rev-vdW-DF2 gives CrSCl (space group No. 59) (under biaxial strain of +0.5% in the (001) plane) a magnetization M of 1.00 μB per atom.

DFT-PBEsol gives Ru3Co3Pt2Ni2 (space group No. 99) a magnetization M of 0.35 μB per atom.

DFT-r2SCAN gives Co2Cu5Al (space group No. 166) a magnetization M of 0.45 μB per atom.

DFT-HSE06 predicts that CrAuTe4 (space group No. 10) has a magnetization M of 0.00 μB per atom.